Q: What does r2SCAN+rVV10 give for the band of the skeletal bend at Mo bonded to five C and O (mixed with the skeletal bend at C bonded to Mo and O; 2 modes per cell) at the reacting site after the step Mo(CO)6 → Mo(CO)5* + CO on SiO$_2$(101) (α-cristobalite, 4.9 single silanols/nm²) (1.6 nm² surface cell) (remark: such values missed their lab check in r2SCAN+rVV10; the product may have lower forms)?
A: The harmonic wavenumber (intensity-weighted mean) is 639 cm-1 and the harmonic wavenumber with D in place of H is 639 cm-1.